DFT results

Compound & System & Method & Remark & Initial-state Zn 1s core-level binding energy shift relative to the Zn average in the defect-free film [eV] & Zn 1s binding energy shift in the initial-state approximation, relative to the same atom without the defect [eV] \\
\hline
In-Ga-Zn oxide (amorphous, 5:1:6 metal atomic ratio) & Zn atom (bonded to 4 O; 3.59 Å from the defect) at an O vacancy holding one H (charge +1; as H on metal; the missing O was bonded to 2 In and 2 Zn; nearest metals Zn at 1.7 Å, In at 2.0 Å, In at 2.6 Å, Zn at 2.8 Å and Zn at 3.0 Å) & r2SCAN meta-GGA & not checked against measurements; a learned potential made the glass; without the cell's charged background, about 0.2 eV higher per unit of positive charge; with the core hole its sign may differ & -0.44 & 0.04 \\